Simulation summary

Crystal & Space group & Case & Functional & Result & expt. \\
\hline
RaSrWO$_{5}$ & #62 & - & r2SCAN & formation energy per atom -2.90 eV atom⁻¹ & - \\
BaLa2NiO5 & I4/mcm & - & r2SCAN & max. atomic moment 1.49 μB; saturation magnetisation μ_0M_s 0.00 T; energy gain of the FM state over the most stable alternative spin configuration -1 meV per magnetic atom & - \\
BaSiP2 & C2/c & light: sun, lifetime: 1, gap: HSE06, bands: semilocal & a photovoltaic cell's simulation (drift-diffusion, with HSE06's gap and AMSET on r2SCAN's bands) & solar cell efficiency 6.1 %; open-circuit photovoltage under sunlight 0.67 V; short-circuit current per unit incident power under solar illumination 131 mA/W; FF (solar illumination) 70 % & - \\
NiGaS2Cl & Cc & - & r2SCAN+rVV10 & interlayer sliding barrier 0.35 meV Å⁻² & - \\
Zr$_{21}$Si$_{6}$C$_{6}$N$_{22}$ & #164 & dilute Cu impurity & r2SCAN & Cu solution energy E$_{sol}$ 2.74 eV; Cu solution enthalpy at saturation 2.93 eV; Cu impurity relaxation volume Ω$_{rel}$ 10.2 Å3; solution enthalpy difference (at saturation minus from the element) 0.19 eV & - \\
UO$_{3}$ & #221 & - & r2SCAN & volumetric mass density 6.69 g/cc; energy relative to the most stable decomposition products 15 meV atom⁻¹; crystal binding energy relative to isolated atoms 6.72 eV atom⁻¹ & density 6.69 g/cm³ (δ, cubic) \\
Mn(OH)F & #164 & - & r2SCAN+U+rVV10 & volume 10.3 Å3/atom & - \\
CaAu$_{3}$Ta$_{6}$Nb$_{5}$O$_{30}$ & #146 & - & the study of doping limits (r2SCAN, against HSE06's band edges) & p-type doping limit relative to the valence band maximum -0.23 eV & - \\
ordered Ta$_{0.5}$Nb$_{0.5}$Si$_{2}$ & #38 & - & r2SCAN+rVV10 & volume 14.9 Å3/atom & - \\
NiIrGa2 & Fm-3m & - & r2SCAN & volume 13.1 Å3/atom & - \\
CsTaW3Se2S6 & P63/mmc & - & r2SCAN+rVV10 & Wulff-averaged surface energy 0.54 J/m2; Wulff shape elongation 1 & - \\
ordered Na$_{0.5}$Li$_{0.5}$Pt$_{2}$Al$_{4}$ & #164 & - & r2SCAN & Wulff shape elongation 1; flatness of the crystal's equilibrium form 7.12; relative area of the most exposed facet family in the Wulff construction 79 %; Wulff-averaged surface energy 0.39 J/m2; formation energy E$_{f}$ of 5 nm NPs -0.775 eV atom⁻¹; ECS sphericity 0.52 & - \\